Computed values

We ran DFT (LDA) on HfZr3Cr2Mn6 (R3m) (remark: doubtful: it includes the strain energy of another functional's geometry) and found that its mixing energy relative to Zr2CrMn3 and Hf2CrMn3 in the R-3m structure is 0.475 meV per atom.
When HfZrCrMn3 (R3m) is calculated with DFT-r2SCAN (remark: doubtful: it includes the strain energy of another functional's geometry), the mixing energy relative to Zr2CrMn3 and Hf2CrMn3 in the R-3m structure is 1.581 meV per atom.